With PBEsol, we obtain for BaAl6Ge2 (space group P4/mmm) a formation energy per atom of -0.17 eV atom⁻¹.
Calculations on CsGa7 (space group R-3m, #166) with r²SCAN+rVV10 yield a magnetization M of 0.00 μ_B/atom.
Calculations on Mg2BeAsN (space group P4/mmm, #123) with r²SCAN yield an atomic volume of 13.1 Å3/atom.
With r²SCAN, we obtain for K4BeSb2 (space group R-3m, #166) a high-frequency dielectric constant ε∞ of 4.39.
With r²SCAN+D4, we obtain for ScSF (space group Pmmn, #59) a magnetization M of 0.00 μ_B/atom.
With r²SCAN+rVV10, we obtain for PbBi2S4 (space group Imma, #74) a magnetization M of 0.00 μ_B/atom.
With r²SCAN, we obtain for CsRh3PbS2 (space group R-3m, #166) a mass density of 6.36 g/cm3, an energy above the lowest-energy combination of other phases of 140 meV atom⁻¹, a cohesion energy of 4.13 eV atom⁻¹ and a DOS(EF) of 0.59 per eV per atom.
Calculations on CaMg2Bi2 (space group P6_3/mmc, #194) with r²SCAN+rVV10 yield a mass density of 5.55 g/cm3, an energy above the lowest-energy combination of other phases of 56 meV atom⁻¹ and a cohesion energy of 2.83 eV atom⁻¹. Measurements on CaMg2Bi2 (Al2CaSi2 type, P-3m1) find a density of 5.8 g/cm³ (direct density measurement).
With r²SCAN, we obtain for AgYOS (space group P4/nmm, #129) a high-frequency dielectric constant ε∞ of 6.28.
Calculations on Lu3As2Te (space group P-3m1, #164) with r²SCAN yield a 300 K resistivity of 8-nm-wide square nanowires calculated with the r²SCAN functional of 40.2 uOhm cm.
With a learned potential, which relaxed it where DFT didn't, we obtain for LiNbAl2 (space group I4/mmm) a MLIP-relaxed volume of 15.78 Å3/atom, a MLIP formation energy of the MLIP-relaxed structure of -0.065 eV atom⁻¹ and an energy above the convex hull after relaxation with a machine-learned potential alone of 255 meV atom⁻¹.
Calculations on Mg4P2Te (space group I-4m2, #119) with HSE06 yield a magnetization M of 0.00 μ_B/atom.